Q: What does r2SCAN+rVV10 give for La3GeTe2 (Immm)?
A: The mean atomic volume is 32.9 Å3/atom.

Task: estimate the r2SCANh result for Ag8F48RhV7 (R-3).
Answer: crystal density 4.11 g/cm³ and energy above the convex hull of competing phases 4 meV atom⁻¹

Task: estimate the DFT (r2SCAN) result for a Si4V3Zr2(10-2) slab (P2_1/c).
Answer: surface energy per unit area 2.50 J m-2

Q: What does the study of a defect (r2SCAN, against HSE06's band edges) give for C(As) in As3SbSi2Zn2 (C2)?
A: The defect formation energy E_f (EF at midgap, most favorable chemical potentials) is 1.70 eV.

Q: What does DD-RSH-CAM with spin-orbit coupling give for MgSe4Zn3 (I-42m)?
A: The calculated energy by which the lowest direct gap exceeds the band gap with the DD-RSH-CAM functional is 0.00 eV.

Q: What does DFT (r2SCAN) give for Cu7Si (P-6m2)?
A: The mean atomic volume is 11.5 Å3/atom.

Task: estimate the DFT (PBEsol) result for a Hf3Si2(111) slab (P4/mbm).
Answer: surface energy per unit area 2.32 J m-2

Q: What does DFT (r2SCAN) give for an AsCoHf2(20-1) slab (P2_1/m)?
A: The surface energy per unit area is 1.76 J m-2.

Task: estimate the hybrid DFT (HSE06) result for Ca23Ge4NiO32 (Cmmm) (remark: the magnetic order is undecided).
Answer: maximum atomic magnetic moment μ_max 1.74 μ_B and saturation magnetisation μ_0M_s 0.03 T

Task: estimate the DFT (r2SCAN) result for a CoGdSi(001) slab (P4/nmm).
Answer: electron work function 2.82 eV

Q: What does r2SCAN, by a search for non-collinear orders give for Ba3O9Ru2 (R-3m)?
A: The net magnetisation with non-collinear spins allowed is 0.00 μB per formula unit.

Task: estimate the r2SCAN, against HSE06's band edges result for interstitial S in Ga4GeSb2Se (I-42m).
Answer: donor transition level below the conduction band minimum 0.45 eV and trap depth of the deepest defect level, relative to the nearest band edge 0.21 eV